Within HSE06, KTl(CN)4 [I41/a] is found to have a calculated least direct gap of 7.30 eV and a calculated band gap with spin-orbit coupling of 7.18 eV.
YB₃O₆ [Ibam, orthorhombic] was studied in r²SCAN, where its shear modulus equals 64 GPa and its Young's modulus equals 169 GPa.
Within r²SCAN, LuAuGe [P6₃mc, hexagonal] is found to have a density of 12.35 g/cm³, an energy above competing phases of -66 meV/atom, a cohesive energy of 4.70 eV/atom and a states at Fermi level of 0.11 per eV per atom.
Co₃In₂O₈ [C2/m, monoclinic] was studied in r2SCAN+U, where its density equals 6.53 g/cm³ and its energy above competing phases equals 44 meV/atom.
Cs₂WO₄ [Pnma, orthorhombic] was studied in HSE06, where its calculated band gap equals 6.40 eV.
the GeSi₇(100) surface [P4̄3m, cubic] was studied in the study of adsorption in HSE06 (starting from r2SCAN's structures), where its adsorption energy of CO by HSE06 equals -0.85 eV.
the La₂Sc₂O₅(031) surface [Imma, orthorhombic] was studied in r²SCAN, where its surface energy equals 1.25 J/m².
Naᵢ in Ir₃Si₅ [P2₁/c, monoclinic] was studied in the study of a defect (r2SCAN, against HSE06's band edges), where its defect's formation energy in mid-gap, under the growth that favours it equals 2.64 eV and its interstitial's formation energy in mid-gap, from its element equals 2.64 eV.